1. TaF3 (P-62m): r2SCAN+rVV10 (remark: the magnetic order is undecided) magnetic moment 0.25 μB/atom
2. CsI (F-43m): DFT-PBE magnetic moment 0.00 μB/atom
3. CaFe3O(PO4)3 (P2_1/m): r2SCAN+U (remark: the magnetic order is undecided) magnetic moment 0.25 μB/atom
4. Os4Pt5Pb (Cmmm): DFT-PBE magnetic moment 0.00 μB/atom
5. LaAlSi2 (P-3m1): DFT-PBE magnetic moment 0.00 μB/atom
6. LaNiGe3 (I4mm): DFT (r2SCAN) magnetic moment 0.00 μB/atom
7. TiCCl6F2 (P-1): r2SCAN+rVV10 magnetic moment 0.00 μB/atom
8. TlTaBr6 (F-43m): rev-vdW-DF2 magnetic moment 0.00 μB/atom